{"formula": "monoclinic YLuGa₂Te₆", "sg": "Cm, monoclinic", "xc": "r2SCAN+D3(BJ)", "ρ_calc [g/cc]": 5.801, "average nearest-neighbor distance [angstrom]": 2.697, "a-axis lattice constant [angstrom]": 22.43, "b [angstrom]": 4.237, "c-axis lattice parameter [angstrom]": 7.041, "β (conventional cell) [deg]": 90.19}
{"formula": "tetragonal MgHg₂Te₃", "sg": "I-4m2, tetragonal", "xc": "PET-MAD-S 1.6 (machine-learned potential)", "E_f [eV atom⁻¹]": -0.5}